1. TiO2 (amorphous), reaction Ti-O + HBr → Ti-Br + H-O of one molecule with one Ti-O bond, mean over 2 typical bonds: PBE0-D3(BJ) on r2SCAN+rVV10 geometries (remark: the same calculation in r2SCAN+rVV10 missed its lab check on reaction energies; a learned potential made the glass; the search is unsure in glasses with a metal; many such bonds gave no path; at some sites the attacked bond doesn't fully break) Δ_rE relative to the infinitely separated molecule and glass, negative if exoergic 1.51 eV
2. β-Ga2O3 (C2/m), Na on Ga's site, on the Ga site with 6 O neighbours at a mean 2.00 Å, net spin 1 μB at charge -1 and 0 μB at charge -2: HISS (remark: the host also self-traps holes; such values missed their lab check) FWHM at 0 K of the luminescence from hole capture by a centre of charge -2 0.55 eV
3. three-step thermal ALD process for Mo2N with a Mo(C6H6)2 dose, a H2 dose and a NH3 dose, in that order, on Mo/N-terminated β-Mo2N(001), doses: 10 Pa for 2 s then 100 Pa for 10 s then 100 Pa for 10 s, with 5 s purges: a mean-field microkinetic model on optB88-vdW//rev-vdW-DF2 (worse than guessing on published processes) (remark: this model missed its lab check; the model lacks some of a nitride's states, so a lack of growth may be false; the model has no sink for the precursor's carbon, so any that stays limits growth; saturation is unsure, as dense layers rebuild the surface; no growth of Mo2N, with solid C favoured; that may be false, as this functional puts deposition too far uphill) net areal density of Mo atoms added per cycle at 400 °C 0.017 atoms/nm², net areal density of N atoms added per cycle at 400 °C 0.017 atoms/nm²
4. monolayer In2Se3 with the α-In2Se3-type structure, at -4% biaxial strain, in a form with sixfold metals and the middle anion off-centre, on the polar form's lattice: LDA (remark: not checked against measurements) energy difference ΔE with respect to the polar phase -122.22 meV per 5-atom cell
5. dissociation of adsorbed CH3OH to adsorbed CH3O and H on Rh(211) with 1.7 preadsorbed acetylacetonate ligands per nm², 1.78 nm² cell, acac: acetylacetonate: harmonic transition-state theory on RPBE//rev-vdW-DF2 (remark: the barrier may be too high, as the path starts above the reactants' lowest state; any barrier to entering the layer is left out) log₁₀ of the reaction probability per gas-surface collision at 300 °C, without blocking by the layer -8.5
6. gaseous NiCp2, name: bis(cyclopentadienyl)nickel: G0W0@ωB97X-D3(BJ)//ωB97X-D3(BJ) (remark: not checked against measurements) ionization energy of occupied level 7, counted from the highest, degenerate levels grouped 10.0 eV, ionization energy of occupied level 8, counted from the highest, degenerate levels grouped 10.5 eV, ionization energy of occupied level 9, counted from the highest, degenerate levels grouped 11.8 eV, ionization energy of occupied level 10, counted from the highest, degenerate levels grouped 12.5 eV, ionization energy of occupied level 11, counted from the highest, degenerate levels grouped 12.8 eV, ionization energy of occupied level 12, counted from the highest, degenerate levels grouped 13.0 eV
7. alpha-alumina, Hf_Al-N_O pair, charge +1, spin 1/2, about C1 symmetry, nucleus: Hf with 5 O at 1.97 to 2.14 Å and 1 N at 2.16 Å, part of the defect, 2.16 Å from the atom with the most spin: PBEsol on HSE06 geometries (remark: the isotropic part lacks core polarization) A_iso(¹⁷⁷Hf) 38.4 MHz, ¹⁷⁷Hf anisotropic hyperfine parameter b (A∥ = a + 2b) 10.7 MHz
8. atomic H on the Si-terminated MnP-type RhSi(011) surface, axes b < a < c, the most weakly bound atom of an adsorbed layer of 10.1 H atoms/nm² (8 per cell), with the others left on the surface, most stable site: rev-vdW-DF2 greatest distance moved by a host atom under the combined influence of the cell's H atoms 0.24 angstrom, lattice distortion energy of the host per cell, induced by all H atoms together 0.80 eV